GGA-PBEsol run on BAl4Sb5 (space group I-4) finished: hole mass (harmonic mean over directions) = 0.174 m_e, shear modulus (Hill average) = 34.39 GPa, Young's modulus (Hill average) = 86.80 GPa, elastic constant C11 = 98.80 GPa, elastic constant C12 = 37.32 GPa
WC run on WHfK2O6 (space group Fm-3m) (remark: doubtful) finished: hole mass (harmonic mean over directions) = 1.569 m_e